First-principles data

Ru2CuAl3 in Pm (on the lattice of Ag2CuAl3) was studied in DFT-LDA, where its electronic DOS in a window of about ±0.2 eV centered on the Fermi energy equals 0.793 states/eV per atom.